{"formula": "dolomite calcium magnesium carbonate", "sg": "R-3, No. 148", "xc": "DFT-r2SCAN", "formation energy [eV/atom]": -2.3, "observed": "formation enthalpy -2326.3 kJ/mol (dolomite, 298 K)"}
{"formula": "CuMg2GaSe4", "sg": "I-42m", "xc": "strained cells' levels (r2SCAN, without spin-orbit coupling)", "electrons' deformation potential [eV]": 4.0}
{"formula": "rhombohedral Fe4AlSi3", "sg": "R3, No. 146", "xc": "DFT-r2SCAN", "ratio of the second-greatest to the greatest of the three principal plasma energies": 1, "share of sunlight that a flat surface absorbs [%]": 51, "transmittance of daylight through a film 10 nm thick [%]": 25, "plasmonic quality −ε1/ε2 at 633 nm": 0.00, "reflectance at 633 nm [%]": 45, "contrast of the reflectance between polarisations at 633 nm [points]": 3}
{"formula": "Sc2OSe2", "sg": "Pnma", "case": "temperature: 300", "xc": "DFT-r2SCAN", "lattice thermal conductivity in its best direction at 300 K by the Boltzmann equation in r2SCAN [W/(m K)]": 6.21, "mean lattice thermal conductivity with one isotope of each element at 300 K by the Boltzmann equation in r2SCAN [W/(m K)]": 3.62, "share of the heat-carrying phonons' scattering that is by four-phonon collisions at 300 K by the Boltzmann equation in r2SCAN [%]": 6.6, "free path beyond which half of the heat is carried at 300 K by the Boltzmann equation in r2SCAN [nm]": 15.5, "lattice thermal conductivity along a at 300 K by the Boltzmann equation in r2SCAN [W/(m K)]": 1.86, "lattice thermal conductivity along b at 300 K by the Boltzmann equation in r2SCAN [W/(m K)]": 6.21}
{"formula": "orthorhombic strontium thiogallate (SrGa2S4)", "sg": "Cccm, No. 66", "xc": "r2SCAN's bands fitted to HSE06's (with spin-orbit coupling)", "band gap of the bands used, in HSE06 with spin-orbit coupling [eV]": 3.86}
{"formula": "orthorhombic FeCoB", "sg": "Fmmm, No. 69", "case": "j: 0.95, double counting: fixed, bands: r2scan, kelvin: 600", "xc": "r2SCAN+DMFT at 600 K with J = 0.95 eV and a fixed double counting, paramagnetic, with an assumed rate for phonons", "paramagnet's resistivity at 600 K by DMFT [μΩ cm]": 80}
{"formula": "Sr7Sn(BO3)6", "sg": "R-3", "xc": "Boltzmann equation in r2SCAN", "share of the lattice thermal conductivity that is tunnelling between modes at 300 K by the Boltzmann equation in r2SCAN [%]": 37.59, "ratio of the best direction's lattice thermal conductivity to the worst's at 300 K by the Boltzmann equation in r2SCAN": 1.16, "lattice thermal conductivity in its worst direction at 300 K by the Boltzmann equation in r2SCAN [W/(m K)]": 1.11, "mean width of the phonons, as a share of their frequency, in r2SCAN at 300 K [%]": 4.4, "mean lattice thermal conductivity at 300 K by the Boltzmann equation in r2SCAN [W/(m K)]": 1.17}
{"formula": "rhombohedral Y3RuO6", "sg": "R-3, No. 148", "case": "(0001) surface plane", "xc": "DFT-r2SCAN", "ionization potential [eV]": 4.0}
{"formula": "orthorhombic SrPdTl2", "sg": "Cmcm, No. 63", "xc": "DFT-r2SCAN", "density [g/cm³]": 9.68, "energy above competing phases [meV/atom]": -27, "cohesive energy [eV/atom]": 3.00, "states at Fermi level [per eV per atom]": 0.53}
{"formula": "tetragonal Hf4CN", "sg": "I4_1md, No. 109", "case": "(100) surface plane", "xc": "DFT-r2SCAN", "surface energy [J/m2]": 2.4}
{"formula": "tetragonal Ti2NbBi", "sg": "P4_2/mmc, No. 131", "case": "wavelength: 633, thickness: 10", "xc": "PBEsol, from the optical spectrum", "plasma energy of the free electrons [eV]": 3.53}
{"formula": "orthorhombic Sc2CdN", "sg": "Cmcm, No. 63", "xc": "DFT-r2SCAN", "root-mean-square Fermi velocity [10⁵ m/s]": 2.97, "plasma frequency along a [eV]": 3.86, "plasma frequency along b [eV]": 1.33, "plasma frequency along c [eV]": 2.23}
{"formula": "orthorhombic Mg4TiN4", "sg": "Cmcm, No. 63", "xc": "DFT-r2SCAN", "density [g/cm³]": 3.05, "energy above competing phases [meV/atom]": 123, "cohesive energy [eV/atom]": 4.49}
{"formula": "tetragonal AgBiOTe", "sg": "P4/nmm, No. 129", "xc": "DFT-r2SCAN", "electronic permittivity by r2SCAN": 14.05}
{"formula": "orthorhombic Si2BP", "sg": "P222_1, No. 17", "xc": "DFT-HSE06", "computed band gap [eV]": 0.5}
{"formula": "orthorhombic cadmium orthosilicate (Cd2SiO4)", "sg": "Imma, No. 74", "xc": "DFT-r2SCAN", "shear modulus [GPa]": 52, "Young's modulus [GPa]": 142}